Simulation summary

* InSb₃Te₆ (space group R3m): HSE06+D3 theoretical E_gap 0.00 eV
* Ca3LaCr2Ti2O12 (space group P1): r²SCAN+U theoretical E_gap 0.24 eV
* As2Te2Se (space group R-3m): G0W0 with spin-orbit coupling theoretical E_gap 0.53 eV [observed: As2Te2Se (amorphous): optical gap 0.83 eV (298 K, photon energy where absorption coefficient is about 8 cm-1, optical transmission)]
* Ag₂CO₃ (space group P2₁/m): HSE theoretical E_gap 1.88 eV [observed: band gap 2.5 eV (monoclinic)]
* TbAg3Te3 (space group R-3): HSE (remark: 4f levels left out) theoretical E_gap 1.74 eV
* MgSrBaP₂ (space group Cmc2₁): HSE theoretical E_gap 1.80 eV
* SrAg2SiTe4 (space group I222): HSE theoretical E_gap 0.15 eV
* BeCd₃S₄ (space group I-42m): DD-r²SCANH with spin-orbit coupling theoretical E_gap 3.21 eV
* TiSc₂O₅ (space group Cmc2₁): HSE theoretical E_gap 4.99 eV
* LiGd4CuO8 (space group Cmmm): HSE theoretical E_gap 1.94 eV
* Ru₅Nb₃B₂ (space group P4/mbm): r²SCAN theoretical E_gap 0.00 eV
* LaCF (space group C2/m): HSE theoretical E_gap 0.00 eV
* KLiS (space group P4/nmm): HSE theoretical E_gap 4.26 eV
* Zn₂HgTe₃ (space group Imm2): HSE theoretical E_gap 1.31 eV
* Al₄CO₄ (space group Cmc2₁): an optimally tuned hybrid theoretical E_gap 6.51 eV
* As (space group P6₃/mmc): r²SCAN+D4 theoretical E_gap 1.03 eV [observed: As (amorphous): band gap 1.18 eV (300 K)]
* PtTi₂N (space group Cmcm): r²SCAN theoretical E_gap 0.00 eV
* Be₂CdHgS₄ (space group I-42m): DD-RSH-CAM with spin-orbit coupling theoretical E_gap 3.06 eV
* MgGa2Te2Se2 (space group C2): HSE theoretical E_gap 2.32 eV
* SnMgCs₂Te₄ (space group I-42m): r²SCAN+rVV10 theoretical E_gap 1.41 eV
* Dy2Ti2O7 (space group Fd-3m): r²SCAN0 (remark: 4f levels left out) theoretical E_gap 5.66 eV
* TiY₂O₅ (space group Pnma): HSE theoretical E_gap 3.94 eV
* LaScB₂O₆ (space group R-3): HSE theoretical E_gap 6.66 eV
* Y3AlO6 (space group R-3): HSE theoretical E_gap 6.40 eV